Simulation summary

At the r²SCAN level, V3Mo3B4 in Amm2 shows a Drude plasma frequency of 3.91 eV, an RMS Fermi velocity of 3.57 ×10⁵ m/s, a ρλ of 12.8 ×10⁻¹⁶ Ω m², a smallest intraband plasma frequency of 3.38 eV, a Drude plasma energy (maximum over directions) of 4.17 eV and a resistivity × MFP along the best axis of 12.1 ×10⁻¹⁶ Ω m².
At the r²SCAN level, Ni15Zn4Ga in P4/mmm shows a Drude plasma frequency of 4.58 eV, an RMS Fermi velocity of 3.75 ×10⁵ m/s, a ρλ of 10.4 ×10⁻¹⁶ Ω m², a smallest intraband plasma frequency of 4.20 eV, a Drude plasma energy (maximum over directions) of 4.76 eV and a resistivity × MFP along the best axis of 9.54 ×10⁻¹⁶ Ω m².
At the r²SCAN level, tetragonal GaPt12Hf3 in P4/mmm, No. 123 shows a Drude plasma frequency of 2.45 eV, an RMS Fermi velocity of 3.56 ×10⁵ m/s, a ρλ of 32.3 ×10⁻¹⁶ Ω m², a smallest intraband plasma frequency of 2.14 eV, a Drude plasma energy (maximum over directions) of 2.60 eV and a resistivity × MFP along the best axis of 29.4 ×10⁻¹⁶ Ω m².
According to r²SCAN, hexagonal Al2SrSi2 in P6_3/mmc, No. 194 has a Drude plasma frequency of 1.21 eV, an RMS Fermi velocity of 3.28 ×10⁵ m/s, a ρλ of 120 ×10⁻¹⁶ Ω m², a smallest intraband plasma frequency of 1.20 eV, a Drude plasma energy (maximum over directions) of 1.24 eV and a resistivity × MFP along the best axis of 106 ×10⁻¹⁶ Ω m².
According to r²SCAN, monoclinic FeLaC in C2/m, No. 12 has a Drude plasma frequency of 2.59 eV, an RMS Fermi velocity of 2.85 ×10⁵ m/s, a ρλ of 22.1 ×10⁻¹⁶ Ω m², a smallest intraband plasma frequency of 1.44 eV, a Drude plasma energy (maximum over directions) of 3.58 eV and a resistivity × MFP along the best axis of 12.0 ×10⁻¹⁶ Ω m².
According to r²SCAN, monoclinic Pd8NiCr2 in C2/m, No. 12 has a Drude plasma frequency of 2.40 eV, an RMS Fermi velocity of 1.93 ×10⁵ m/s, a ρλ of 19.3 ×10⁻¹⁶ Ω m², a smallest intraband plasma frequency of 2.12 eV, a Drude plasma energy (maximum over directions) of 2.54 eV and a resistivity × MFP along the best axis of 17.5 ×10⁻¹⁶ Ω m².
At the r²SCAN level, monoclinic AlGaNi2La2 in Pm, No. 6 shows a Drude plasma frequency of 2.77 eV, an RMS Fermi velocity of 2.71 ×10⁵ m/s, a ρλ of 19.6 ×10⁻¹⁶ Ω m², a smallest intraband plasma frequency of 2.32 eV, a Drude plasma energy (maximum over directions) of 3.43 eV and a resistivity × MFP along the best axis of 12.7 ×10⁻¹⁶ Ω m².
At the r²SCAN level, rhombohedral Mg9CaSr2 in R-3m, No. 166 shows a Drude plasma frequency of 4.48 eV, an RMS Fermi velocity of 6.06 ×10⁵ m/s, a ρλ of 16.2 ×10⁻¹⁶ Ω m², a smallest intraband plasma frequency of 4.29 eV, a Drude plasma energy (maximum over directions) of 4.83 eV and a resistivity × MFP along the best axis of 13.7 ×10⁻¹⁶ Ω m².
At the r²SCAN level, monoclinic Au3Sr3Si in C2/m, No. 12 shows a Drude plasma frequency of 2.68 eV, an RMS Fermi velocity of 4.32 ×10⁵ m/s, a ρλ of 31.5 ×10⁻¹⁶ Ω m², a smallest intraband plasma frequency of 1.50 eV, a Drude plasma energy (maximum over directions) of 3.27 eV and a resistivity × MFP along the best axis of 22.2 ×10⁻¹⁶ Ω m².
According to r²SCAN, monoclinic PdCd2Na3O6 in C2/m, No. 12 has a Drude plasma frequency of 1.24 eV, an RMS Fermi velocity of 1.09 ×10⁵ m/s, a ρλ of 37.2 ×10⁻¹⁶ Ω m², a smallest intraband plasma frequency of 0.97 eV, a Drude plasma energy (maximum over directions) of 1.41 eV and a resistivity × MFP along the best axis of 29.0 ×10⁻¹⁶ Ω m².
According to r²SCAN, Ta6Mo5Si in Immm has a Drude plasma frequency of 4.03 eV, an RMS Fermi velocity of 4.52 ×10⁵ m/s, a ρλ of 14.8 ×10⁻¹⁶ Ω m², a smallest intraband plasma frequency of 3.64 eV, a Drude plasma energy (maximum over directions) of 4.39 eV and a resistivity × MFP along the best axis of 12.0 ×10⁻¹⁶ Ω m².
According to r²SCAN, EuCu2Si2 in I4/mmm has a Drude plasma frequency of 4.16 eV, an RMS Fermi velocity of 4.32 ×10⁵ m/s, a ρλ of 13.3 ×10⁻¹⁶ Ω m², a smallest intraband plasma frequency of 3.84 eV, a Drude plasma energy (maximum over directions) of 4.74 eV and a resistivity × MFP along the best axis of 9.46 ×10⁻¹⁶ Ω m².
According to r²SCAN, Mg12In5Ga2 in C2/m has a Drude plasma frequency of 4.77 eV, an RMS Fermi velocity of 7.59 ×10⁵ m/s, a ρλ of 17.8 ×10⁻¹⁶ Ω m², a smallest intraband plasma frequency of 4.29 eV, a Drude plasma energy (maximum over directions) of 5.46 eV and a resistivity × MFP along the best axis of 14.5 ×10⁻¹⁶ Ω m².
According to r²SCAN, tetragonal Ga5RuCa in P4/mmm, No. 123 has a Drude plasma frequency of 4.69 eV, an RMS Fermi velocity of 6.12 ×10⁵ m/s, a ρλ of 15.3 ×10⁻¹⁶ Ω m², a smallest intraband plasma frequency of 4.57 eV, a Drude plasma energy (maximum over directions) of 4.75 eV and a resistivity × MFP along the best axis of 14.4 ×10⁻¹⁶ Ω m².
According to r²SCAN, tetragonal InRh5Sc2Si2 in P4/mbm, No. 127 has a Drude plasma frequency of 3.36 eV, an RMS Fermi velocity of 4.21 ×10⁵ m/s, a ρλ of 21.3 ×10⁻¹⁶ Ω m², a smallest intraband plasma frequency of 1.52 eV, a Drude plasma energy (maximum over directions) of 5.41 eV and a resistivity × MFP along the best axis of 8.69 ×10⁻¹⁶ Ω m².
At the r²SCAN level, tetragonal TaTi2Zr in P4/mmm, No. 123 shows a Drude plasma frequency of 3.58 eV, an RMS Fermi velocity of 3.23 ×10⁵ m/s, a ρλ of 13.4 ×10⁻¹⁶ Ω m², a smallest intraband plasma frequency of 3.18 eV, a Drude plasma energy (maximum over directions) of 3.77 eV and a resistivity × MFP along the best axis of 11.9 ×10⁻¹⁶ Ω m².